Calculated properties

- c-BN, N vacancy (V_N), charge +2, spin 1/2, about Td symmetry, nucleus: B with 4 N at 1.54 to 1.61 Å, 2.39 Å from the atom with the most spin, mean of 12 alike: r2SCAN on HSE06 geometries boron-11 quadrupole coupling constant (QCC) 0.78 MHz, integrated spin magnetization in the atom's Voronoi volume 0.005 electrons